At the MVS level, the (110) surface of MgRuNiAl [F-43m] (12.6 Å slab) shows a work function φ of 4.37 eV.

According to PBEsol, a (010) film of ordered AlP<sub>0.6</sub>As<sub>0.4</sub> (roughly 8 Å in thickness, a {110} face of the cubic parent, outermost arsenic substituted with antimony) has a nearest-neighbor distance averaged over all atoms of 2.370 Å, a vertical distance between the top and bottom atoms of 7.035 Å and a nearest-neighbour distance from a substitution site to the rest of the slab of 2.607 Å.